Calculated properties

ZrNbB3 [Cmcm] | r²SCAN | electric field gradient Vzz at Zr 3.48 ×10²¹ V/m² | EFG asymmetry parameter η at the Zr site 0.08 | absolute value of the nuclear quadrupole coupling constant of zirconium 14.8 MHz | highest zero-field quadrupole resonance frequency of the Zr nuclei 4.43 MHz | electric field gradient Vzz at Nb 5.65 ×10²¹ V/m² | EFG asymmetry parameter η at the Nb site 0.12
Y-Mn-Co compound Y₂MnCo₃ [P6₃/mmc, #194] | r²SCAN | density of states at the Fermi level 0.71 per eV per atom